{"compound": "MnPtNiGa", "space_group": "F-43m", "system": "at 4 GPa", "method": "r2SCAN", "net magnetic moment [μB per atom]": 1.1}
{"compound": "Fe2Sr3O4F2", "space_group": "I4/mmm", "method": "PBEsol", "net magnetic moment [μB per atom]": 0.5}
{"compound": "Pd3Cu5Co", "space_group": "Imm2", "system": "10 GPa", "method": "r2SCAN", "remark": "doubtful: the run may have ended in a false, metastable or unconverged electronic or spin state", "net magnetic moment [μB per atom]": 0.3}
{"compound": "TiMnCoGa", "space_group": "F-43m", "system": "-2.4% biaxial strain in the (001) plane", "method": "PBEsol", "net magnetic moment [μB per atom]": 0.2}
{"compound": "NaCuPS4", "space_group": "I-4", "method": "mBEEF", "net magnetic moment [μB per atom]": 0.1}
{"compound": "Rh3Mn2In", "space_group": "P4/mmm", "system": "+0.8% uniaxial deformation along [001]", "method": "LDA (VWN)", "net magnetic moment [μB per atom]": 1.4}
{"compound": "HfVPb3S10", "space_group": "P3m1", "system": "on the lattice of HfVSn3S10", "method": "rev-vdW-DF2", "net magnetic moment [μB per atom]": 0.1}
{"compound": "Ag3Ti2", "space_group": "I4/mmm", "system": "15 GPa", "method": "HSE06", "net magnetic moment [μB per atom]": 0.4}
{"compound": "Cr5RbS8", "space_group": "C2/m", "system": "under biaxial strain of +0.5% in the (001) plane", "method": "r2SCAN", "net magnetic moment [μB per atom]": 1.1}
{"compound": "PtFe3Mn", "space_group": "I4mm", "method": "r2SCAN", "net magnetic moment [μB per atom]": 2.5}
{"compound": "Ni3PtRuCo3", "space_group": "Fmmm", "method": "MVS", "net magnetic moment [μB per atom]": 1.3}
{"compound": "Ga2Ir3Fe", "space_group": "P4/mmm", "system": "under biaxial strain of -1% in the (110) plane", "method": "PBEsol", "net magnetic moment [μB per atom]": 0.7}